{"formula": "HfTa₂Nb₅", "sg": "P4/mmm", "xc": "phonons alone in r²SCAN, at 300 K", "electron λ_mfp (300 K, r2SCAN) [nm]": 1.3}
{"formula": "Mg₂Hf₃N₅", "sg": "R3̄m", "xc": "phonons alone in r²SCAN, at 300 K", "electron λ_mfp (300 K, r2SCAN) [nm]": 3.0}